Al3 Nb1 [I4/mmm], P_{i} center, preferred site, P with 5 Al and 3 Nb as neighbors, host Al displaced from regular lattice positions by r²SCAN -> smallest ħω of the three localized P modes in a rigid host lattice 41 meV, intermediate ħω of the three localized P modes in a rigid host lattice 44 meV, highest vibrational mode energy ħω of P (host atoms fixed) 52 meV
NbSi2 [P6222], P migration by the interstitial mechanism, on the way P takes a site of Si and pushes that atom out, at the highest saddle for diffusion along [001], P next to 4 Si and 5 Nb, host Si displaced off the lattice sites by r²SCAN -> smallest ħω of the three localized P modes in a rigid host lattice 25 meV, intermediate ħω of the three localized P modes in a rigid host lattice 39 meV, highest vibrational mode energy ħω of P (host atoms fixed) 46 meV
Al3 Ti1 [I4/mmm], P bound to the Al vacancy, most stable Al vacancy site, P with 4 Ti and 8 Al neighbors by r²SCAN -> smallest ħω of the three localized P modes in a rigid host lattice 22 meV, intermediate ħω of the three localized P modes in a rigid host lattice 34 meV, highest vibrational mode energy ħω of P (host atoms fixed) 34 meV
Si2 Zr1 [Cmcm], P bound to the Zr vacancy, P coordinated by 2 Si and 5 Zr, one Si atom displaced from its own site onto the Zr sublattice by r²SCAN -> smallest ħω of the three localized P modes in a rigid host lattice 32 meV, intermediate ħω of the three localized P modes in a rigid host lattice 36 meV, highest vibrational mode energy ħω of P (host atoms fixed) 39 meV